{"compound": "hexagonal GeO2", "system": "substitutional N impurity at the O site, net charge -1 e", "method": "r²SCAN", "Ge Bader charge (mean of 2 atoms, 1.8 Å from defect centre) [e]": 2.35, "atoms-in-molecules (AIM) charge of one oxygen atom 2.8 Å from the defect's center [e]": -1.26, "O Bader charge (mean of 2 atoms, 2.9 Å from defect centre) [e]": -1.27, "O Bader charge (mean of 4 atoms, 3.0 Å from defect centre) [e]": -1.26, "atoms-in-molecules (AIM) charge of one germanium atom 3.1 Å from the defect's center [e]": 2.52, "atoms-in-molecules (AIM) charge of one oxygen atom 3.1 Å from the defect's center [e]": -1.26}
{"compound": "Ge", "system": "substitutional N complexed with substitutional C, expt. lattice, Q = -3", "method": "r²SCAN", "atoms-in-molecules (AIM) charge of one germanium atom 2.6 Å from the defect's center [e]": 0.33, "atoms-in-molecules (AIM) charge of one germanium atom 2.7 Å from the defect's center [e]": 0.27, "atoms-in-molecules (AIM) charge of one germanium atom 2.8 Å from the defect's center [e]": 0.46, "atoms-in-molecules (AIM) charge of one germanium atom 3.0 Å from the defect's center [e]": 0.11, "Ge Bader charge (mean of 2 atoms, 3.3 Å from defect centre) [e]": 0.07, "atoms-in-molecules (AIM) charge of one germanium atom 3.7 Å from the defect's center [e]": 0.00}